Q: What does optB88-vdW give for TiNbSi₂ (Immm, No. 71)?
A: The DOS near EF (about ±0.2 eV) is 0.485 states/eV per atom and the average Fermi velocity is 5.250 10⁵ m/s.